formula  space group  case  method  remark  result
nickel silicide Ni3Si  Pm-3m, cubic  V_Si–B complex, B coordinated by 12 Ni  r²SCAN  -  shortest B-Ni distance 2.16 Å; distance of B from the nearest ideal Si site (a vacated one) 0.40 Å
B occupying an interstitial site at the CsCl-type NiAl Σ5 (210)/[001] symmetric tilt grain boundary  -  solute coverage of 5.45 nm⁻²  r²SCAN  the solute changed the boundary's structure  shortest B-Ni distance 2.04 Å; shortest B-Al distance 2.27 Å; Bader charge of the B solute -1.00 e; expansion normal to the boundary, relative to the clean one 0.20 Å